Simulation summary

Within DFT (PBEsol), a H-on-O substitution in tetragonal SrMoO₄ (2.5% H-doped) is found to have a net spin moment of the cell of 1 μB.
Within r2SCAN meta-GGA, monoclinic Y₄P₂TeSe (space group C2/m) is found to have a density of 5.217 g/cm³, a mean distance to the nearest neighbour of 2.842 Å, a lattice constant a of 28.68 Å, a lattice constant b of 4.062 Å, a lattice constant c of 7.035 Å and a β of the conventional cell of 104.2 °.
the hexagonal CsRbLa₂O₄(112̄0) surface (space group P6̄m2) (3.7 Å thick film) was studied in HSE06 hybrid DFT, where its calculated smallest direct gap equals 2.957 eV.
The (10-10) surface of SrPt3Si2 (space group P63/mmc) (3.6 Å film) was studied in DFT (PBEsol), where its work function equals 4.04 eV.
orthorhombic MoSSe (space group Pnnm) was studied in rVV10, where its hole mass (harmonic mean over directions) equals 0.881 m_e.
An Ir-on-Ge substitution (site 1 of 2) in orthorhombic GeS₂ (space group Fdd2) (16.7% Ir-doped) was studied in HLE16, where its net spin moment of the cell equals 1 μB and its largest spin moment on one atom equals 0.419 μB.
Within B3LYP, a neutral H vacancy (1-fold site) in Sr2PtH4 (space group I4/mmm) (35-atom cell) is found to have a calculated widest gap near the Fermi level of 1.532 eV, a calculated gap between filled and empty levels of 1.532 eV, a net spin moment of the cell of 1 μB and a largest spin moment on one atom of 0.111 μB.
monoclinic Lu₃ScH₄O₄Se₄ (space group Cm) was studied in DFT (PBEsol), where its volume equals 15.1 Å³ per atom.
Within DFT (PBEsol), the (100) surface of SrRhGa (space group P4/nmm) (4.4 Å film) is found to have a surface energy of 1.01 J/m².
the orthorhombic BaSr₂Zn₄(100) surface (space group Immm) (4.4 Å thick film) was studied in DFT (PBEsol), where its surface energy equals 0.59 J/m².
Within PBEsol+D3(BJ), the rhombohedral ZnSiO₃(112̄0) surface (space group R3m) (11.0 Å thick film) is found to have an ionization potential of 6.83 eV.
Cl substituting for S in Y4PSe2S (space group P2/m) (1 in 4) was studied in DFT-LDA (remark: doubtful: it includes the strain energy of another functional's geometry), where its substitution energy equals 1.53 eV.
tetragonal Pd₄Te (space group P4̄2₁c) was studied in DFT (PBEsol), where its density of states within about 0.4 eV of the Fermi level equals 0.456 states/eV per atom, its shear modulus (Hill average) equals 30.90 GPa, its Young's modulus (Hill average) equals 86.97 GPa, its elastic constant C11 equals 199.3 GPa, its elastic constant C12 equals 130.3 GPa and its elastic constant C13 equals 147.1 GPa.
An In-on-Al substitution (next to 3 Al and 5 Au) in orthorhombic Sr₂Au₅Al₅ (space group Pmmm) (sublattice concentration 1/10) was studied in r2SCAN meta-GGA, where its density of states within about 0.4 eV of the Fermi level equals 0.357 states/eV per atom.
the monoclinic Hf₂ZnSi(010) surface (space group P2₁/m) (9.2 Å thick film) was studied in r2SCAN meta-GGA, where its surface energy equals 2.21 J/m².
hexagonal Ti₃Pd₃Ge₂Si (space group P6̄2m) was studied in AM05, where its calculated band gap equals 0.00 eV.
Within rVV10, Mg substituting for W in 2H-WS2 (space group P63/mmc) (1 in 8) is found to have a substitution energy of 2.84 eV.
Within r2SCAN meta-GGA, the (110) surface of TiRhCoSn (space group F-43m) (4.4 Å film) (remark: not the ground state; doubtful) is found to have a surface energy of 1.68 J/m².
Within SCAN+rVV10, La3BiSe2 (space group P-3m1) is found to have a density of states within about 0.2 eV of the Fermi level of 0.465 states/eV per atom.
the tetragonal LaCoGeN(100) surface (space group P4/nmm) (5.7 Å thick film) was studied in HSE06 hybrid DFT, where its density of states within about 0.2 eV of the Fermi level equals 0.199 states/eV per atom, its spin polarisation near the Fermi level equals 63.49 % and its largest spin moment on one atom equals 1.829 μB.
Within DFT (PBEsol), Al substituting for Mn in PbMn2O6 (space group P-31m) (1 in 6) (remark: not the ground state) is found to have a substitution energy of -2.05 eV.
Within HSE06 hybrid DFT, Co3Ag2 (space group P3m1) is found to have a largest spin moment on one atom of 2.223 μB.
A slab cut parallel to the (100) plane of NiAl₂ (~8 Å slab cut parallel to {100} of the tetragonal parent structure, with In occupying the outermost Al sites) was studied in HLE17, where its work function equals 4.83 eV.
Within rMGGAC, monoclinic Ta₂ReS₅Se (space group Cm) is found to have a density of states within about 0.2 eV of the Fermi level of 0.367 states/eV per atom.